With RPBE, we obtain for Al-site Mg at the [1$\bar{1}$0] symmetric tilt Σ3 (112) grain boundary in CsCl-type RhAl (one solute per 0.87 nm² of boundary area) (remark: not checked against measurements) a segregation energy at the most stable site, relative to a substitutional site in bulk RhAl (negative = favorable segregation) of 0.06 eV.